Calculated properties

WC predicts that MgAuP [P-62m] has a density of states within about 0.2 eV of the Fermi level of 0.165 states/eV per atom.